First-principles data

Calculations on TaZn2Al in No. 123 with r2SCAN yield a magnetic moment of 0.00 μB per atom.
Calculations on BeCdSi2P4 in No. 82 with r2SCAN yield a rigidity modulus of 56 GPa and an elastic modulus (E) of 139 GPa.
With r2SCAN, we obtain for the (011) surface of orthorhombic barium dichloride in No. 62 a surface energy per unit area of 0.29 J m-2.
Calculations on CsCuO2 in Cmcm with HSE06 yield a calculated band gap of 3.02 eV.
With r2SCAN, we obtain for VMo3 in No. 225 a heat of formation of -0.10 eV/atom.
With r2SCAN, we obtain for the (211) surface of MgFePt6 in No. 225 a surface energy per unit area of 2.04 J m-2.
Calculations on BaSi2-type barium digermanide with r²SCAN+rVV10 yield a bulk elastic modulus of 34 GPa.
With r2SCAN, we obtain for layered perovskite calcium pyroniobate in No. 4 a direction-averaged CLTE at 300 K (full QHA with r2SCAN) of 10.9 ×10⁻⁶ K⁻¹ and a fraction of the positive contribution to thermal expansion canceled by modes with negative Grüneisen parameters at 300 K (r2SCAN) of 0.00 %.
Calculations on Li3Ca2Ni3N3 in Pmmm with r2SCAN yield a volume per atom of 13.7 Å^3/atom.
With r2SCAN, we obtain for the (210) surface of A15 Ti3Hg in Pm-3n a surface energy per unit area of 1.93 J m-2.
Calculations on Ba3Ta4O12 in No. 229 with r²SCANh yield a calculated band gap of 0.00 eV.
Calculations on the (332) surface of Fe2Be in I4/mcm with r2SCAN yield a surface energy per unit area of 2.68 J m-2.
Calculations on MgFe2Cr3O8 in No. 160 with r²SCAN+U yield a heat of formation of -2.25 eV/atom.
With AFQMC on cohesion (against r²SCAN), we obtain for Al4C2SeS in R3m an AFQMC correction to the cohesive energy of 0.03 eV/atom.
With r2SCAN, we obtain for Cd3BeS4 in No. 121 a magnetic moment of 0.00 μB per atom.
Calculations on MnPt2Se6 in No. 12 with r2SCAN yield a maximum on-site magnetic moment of 3.29 μ_B, a spontaneous magnetization of 0.00 T and an energy change from FM to the most stable non-FM ordering of -1 meV per magnetic atom.
Calculations on the (211) surface of Sr3Ni4Zn4 in No. 217 (spin polarization neglected) with r2SCAN yield a surface energy per unit area of 0.97 J m-2.
Calculations on BaSrO2 in No. 166 with r²SCAN+rVV10 yield a bulk elastic modulus of 87 GPa.
Calculations on CsY2CuSe4 in Cmcm with r2SCAN yield a bulk elastic modulus of 49 GPa.
Calculations on LuMn2Si2 in No. 139 with r2SCAN yield a volume per atom of 15.2 Å^3/atom.
With the RPA on the bulk modulus (on r²SCAN's orbitals), we obtain for rutile tantalum(IV) oxide a bulk modulus in the random-phase approximation of 277 GPa.
Calculations on CaMn2SnO6 in No. 146 with derived from the RPA on the spins' coupling (on r²SCAN+U's orbitals) yield a ΔE_RPA = E(FM) − E(lowest antiparallel order) of -6 meV per magnetic atom.
Calculations on Fe2Co3Al in No. 164 with r2SCAN yield a volume per atom of 11.4 Å^3/atom.
With the RPA on the volume (on r²SCAN's orbitals), we obtain for AgSn2Te3 in No. 164 a volume in the random-phase approximation of 28.40 Å^3/atom.
With r2SCAN, we obtain for the (001) surface of Fe4Pt in No. 139 a surface energy per unit area of 2.28 J m-2.
Calculations on roaldite (tetrairon mononitride) with r2SCAN yield a maximum on-site magnetic moment of 3.13 μ_B, a spontaneous magnetization of 2.33 T, a magnitude of the spin polarization at the Fermi level of 61 % and an energy change from FM to the most stable non-FM ordering of 270 meV per magnetic atom. Experiment gives Fe4N (Pm-3m) an ordered moment of 2 μB (for Fe, face-centre site next to N, approximate) and a saturation magnetisation of 1.74 T (298 K).
Calculations on Ni5GeO4(BO3)2 in No. 26 with r²SCAN+U yield a volume per atom of 9.3 Å^3/atom.
Calculations on the (201) surface of aluminum orthoniobate in No. 12 with r2SCAN yield a surface energy per unit area of 0.56 J m-2.
With r2SCAN, we obtain for the (10-10) surface of CaPt2B in No. 180 a surface energy per unit area of 1.44 J m-2.
With r2SCAN, we obtain for the (331) surface of half-Heusler zirconium nickel stannide in No. 216 (spin polarization neglected) (remark: may be polar) a surface energy per unit area of 2.08 J m-2.
With r²SCAN+rVV10, we obtain for LaBi3S6 in P21/m a ρ of 6.45 g/cm3, a signed distance to the hull of all other phases (positive above) of 17 meV atom⁻¹ and a cohesive energy Ec of 4.00 eV/atom.
Calculations on MnGa2F6 in No. 15 with r²SCAN+U yield a maximum on-site magnetic moment of 4.26 μ_B, a spontaneous magnetization of 0.00 T and an energy change from FM to the most stable non-FM ordering of -1 meV per magnetic atom.